Simulation summary

Crystal & Space group & Theory & Remark & D_calc [g cm⁻³] \\
\hline
C6H10Cu2N20 & P2_1/c & r²SCAN+rVV10 & - & 2.08 \\
CuZnNiF6 & P4_2nm & r²SCAN+U & elastically unstable & 4.95 \\
CoPt4Cu2 & Cmmm & r²SCAN & - & 16.6 \\
CaYNiS3 & Cmcm & r²SCAN & elastically unstable & 3.85 \\
urea phase I (CH4ON2) & - & r²SCAN+rVV10 & - & 1.43 \\
InAlP2S8 & P222 & r²SCAN+rVV10 & elastically unstable & 2.35 \\
CdGeBi2 & I-42d & r²SCAN+rVV10 & - & 7.32 \\
GeNb2O6 & C2/c & r²SCAN & - & 5.17 \\